1. Au3CuAg2 (C2/m): DFT-PBEsol compression modulus 154 GPa
2. monoclinic VMoNbS6 (Cm): rVV10 compression modulus 54 GPa
3. tetragonal BaRuNiGe2 (I-4m2): DFT-PBEsol compression modulus 72 GPa
4. CaSiN2 (I-42d): DFT-PBEsol compression modulus 143 GPa
5. SrCu2Sn (R-3m): DFT-PBEsol compression modulus 55 GPa
6. tetragonal BaRh2P2 (I4/mmm): DFT-PBEsol compression modulus 97 GPa
7. orthorhombic Hf3TaC4 (Pmmm): DFT-PBEsol compression modulus 279 GPa
8. cubic MgHfIrGa (F-43m): DFT-PBEsol compression modulus 143 GPa
9. TlInTeS4 (I-4): DFT-PBEsol compression modulus 18 GPa
10. orthorhombic TaRuIrCo (Pmmm): PET-OMat-S (machine-learned potential) compression modulus 265 GPa
11. orthorhombic AuSnSb (Pmn21): DFT-PBEsol compression modulus 79 GPa
12. ReVS3Se (P3m1): rVV10 compression modulus 51 GPa